Simulation summary

Calculations on a substitutional C atom adjacent to an interstitial F atom in germanium-I (minimum-energy configuration at every charge state) with DFT-r2SCAN yield a relaxation volume for q = -1, E_F at the VBM of -19.2 Å3, a relaxation volume in charge state -1 with the Fermi level at the conduction band minimum of -26.7 Å3, a min. slope of formation energy vs. (001) biaxial tensile strain across orientational variants of the defect, q = -1, E_F = VBM of 102 meV/%, a largest (most positive) strain derivative of the formation energy among defect orientations, (001) biaxial tension, charge state -1, Fermi level at the valence band maximum of 117 meV/%, a minimum ∂E_form/∂ε over orientations, uniaxial tension along [110] with lateral relaxation, charge state -1, Fermi level at E_v of 48 meV/% and a max. dE_f/dε over orientations (uniaxial stress ∥ [110], tensile ε > 0, q = -1, E_F = E_VBM) of 58 meV/%.

With DFT-HSE06, we obtain for a Mg-for-Hf substitution adjacent to an interstitial H atom in ferroelectric orthorhombic hafnium oxide (minimum-energy configuration at every charge state) (remark: not checked against measurements) a relaxation volume for q = -1, E_F at the VBM of 2.1 Å3, a relaxation volume in charge state -1 with the Fermi level at the conduction band minimum of 0.7 Å3, a formation energy shift per percent of tensile biaxial (001) strain, q = -1, at E_F = E_V of -12 meV/% and a slope of defect formation energy vs. tensile strain, uniaxial stress along [100], charge -1, Fermi level at the valence band edge of 12 meV/%.

Calculations on B on C's site next to F on C's site in 4H-SiC [P63mc] (in its lowest form at each charge) with DD-r²SCAN (remark: not checked against measurements) yield a relaxation volume for q = +2, E_F at the VBM of 9.1 Å3, a relaxation volume in charge state +2 with the Fermi level at the conduction band minimum of 10.1 Å3, a formation energy shift per percent of tensile biaxial (001) strain, q = +2, at E_F = E_V of -351 meV/%, a minimum ∂E_form/∂ε over orientations, uniaxial tension along [100] with lateral relaxation, charge state +2, Fermi level at E_v of -145 meV/% and a max. dE_f/dε over orientations (uniaxial stress ∥ [100], tensile ε > 0, q = +2, E_F = E_VBM) of -130 meV/%.

With DFT-HSE06, we obtain for a Pb-for-Ga substitution in wurtzite gallium nitride [P6_3mc, No. 186] (minimum-energy configuration at every charge state) (remark: not checked against measurements) a relaxation volume in charge state 0 of 13.2 Å3, a slope of the defect formation energy versus biaxial strain in the (001) plane (tensile positive) for charge state 0 of -238 meV/% and a dE_f/dε (uniaxial stress ∥ [100], tensile ε > 0, q = 0) of -81 meV/%.

Calculations on Na on Mg's site in MgO [Fm-3m] (in its lowest form at each charge) with HSEsol (remark: not checked against measurements) yield a relaxation volume for q = -1, E_F at the VBM of 5.3 Å3, a relaxation volume in charge state -1 with the Fermi level at the conduction band minimum of -4.9 Å3, a formation energy shift per percent of tensile biaxial (001) strain, q = -1, at E_F = E_V of -79 meV/% and a slope of defect formation energy vs. tensile strain, uniaxial stress along [110], charge -1, Fermi level at the valence band edge of -37 meV/%.

With DD-r²SCAN, we obtain for a substitutional B atom adjacent to a native Si interstitial in c-silicon (minimum-energy configuration at every charge state) a relaxation volume for q = +1, E_F at the VBM of -3.4 Å3, a relaxation volume in charge state +1 with the Fermi level at the conduction band minimum of -6.1 Å3, a formation energy shift per percent of tensile biaxial (001) strain, q = +1, at E_F = E_V of 27 meV/%, a minimum ∂E_form/∂ε over orientations, uniaxial tension along [110] with lateral relaxation, charge state +1, Fermi level at E_v of 3 meV/% and a max. dE_f/dε over orientations (uniaxial stress ∥ [110], tensile ε > 0, q = +1, E_F = E_VBM) of 22 meV/%.

With HSEsol, we obtain for a N-for-O substitution adjacent to an interstitial H atom in α-alumina (minimum-energy configuration at every charge state) (remark: the pair may not be bound; not checked against measurements) a relaxation volume for q = -2, E_F at the VBM of 8.8 Å3, a relaxation volume in charge state -2 with the Fermi level at the conduction band minimum of -7.0 Å3, a formation energy shift per percent of tensile biaxial (001) strain, q = -2, at E_F = E_V of -564 meV/%, a minimum ∂E_form/∂ε over orientations, uniaxial tension along [100] with lateral relaxation, charge state -2, Fermi level at E_v of -218 meV/% and a max. dE_f/dε over orientations (uniaxial stress ∥ [100], tensile ε > 0, q = -2, E_F = E_VBM) of -177 meV/%.

Calculations on an interstitial F atom in titanium [P6_3/mmc, No. 194] (energetically preferred site, F with 6 neighboring Ti) with DFT-r2SCAN (remark: rough, from a coarse k-mesh) yield a relaxation volume ΔV_rel of 6.5 Å3.

Calculations on an O vacancy defect in IGZO [P2/m, No. 10] (chemically ordered cations, lowest-energy relaxed structure in each charge state) with DFT-r2SCAN (remark: not checked against measurements) yield a relaxation volume in charge state 0 of -5.1 Å3, a slope of the defect formation energy versus biaxial strain in the (001) plane (tensile positive) for charge state 0 of 138 meV/% and a dE_f/dε (uniaxial stress ∥ [100], tensile ε > 0, q = 0) of 45 meV/%.

Calculations on a W-for-Si substitution in nickel monosilicide [Pnma, No. 62] with DFT-r2SCAN yield a ΔV_rel, 192-site supercell of 4.4 Å3, a shortest defect–Ni distance of 2.39 Å, an off-centre displacement of the W defect atom from its site of 0.34 Å and a Bader charge on the W point-defect atom of 0.80 e.

With DD-r²SCAN, we obtain for a Mn-for-Zr substitution in monoclinic zirconia [P2_1/c, No. 14] (minimum-energy configuration at every charge state) (remark: not checked against measurements) a relaxation volume in charge state 0 of -5.5 Å3.